DFT results

| compound | symmetry | case | functional | result |
|---|---|---|---|---|
| BeHgGe2P4 | I-4, tetragonal | - | DFT-HSE06 | computed least direct gap 1.86 eV; computed band gap with spin-orbit coupling 1.54 eV |
| CuNbO3 | C2/m, monoclinic | - | an optimally tuned hybrid (PBE-based) | tuned share of exact exchange at short range 29.2 %; spread of the Wannier function that it's tuned on 0.92 Å² |
| In3SbTe2 (IST) | Immm, orthorhombic | - | r²SCAN+rVV10 | shear modulus 27 GPa; Young's modulus 69 GPa |
| NiAu2GeO4 | P2/m | neutral O vacancy | r²SCAN+U | change of the net moment by a vacancy 0.00 μB |
| Rb2CO3 (rubidium carbonate) | P2_1/c, monoclinic | - | DFT-r2SCAN | net magnetic moment 0.00 μB per atom |
| Ti2AlC MAX phase | - | - | DFT-r2SCAN | energy of the cheapest swap of two unlike atoms 3.07 eV |
| MgZrO3 (magnesium zirconate) | R3c, rhombohedral | - | HSE06 with spin-orbit coupling where it matters, at 300 K | density-of-states mass of the electrons in HSE06 6.97 mₑ |
| Ti3Nb2C4 | C2/m, monoclinic | - | DFT-r2SCAN | density 5.98 g/cm³; energy above competing phases 4 meV/atom; cohesive energy 7.24 eV/atom; states at Fermi level 0.31 per eV per atom |